We ran DFT (r2SCAN) on a film, in (11-20) orientation, of ZnTaTiC (thickness ≈ 9 Å, indices referred to the ordered cell) and found that its computed band gap E_g is 0.0 eV.